First-principles data

Task: estimate the r2SCAN result for the 12 In atoms in non-crystalline In-Ga oxide of metal composition In:Ga = 1:5 (defect-free, melt-quenched sample 5) (remark: not checked against measurements; a learned potential made the glass).
Answer: width (standard deviation) of the distribution of initial-state 1s shifts over indium atoms 0.29 eV, min. In 1s ΔEB (initial state, vs. mean) -0.44 eV and max. initial-state In 1s BE shift (vs. the mean of these In atoms) 0.56 eV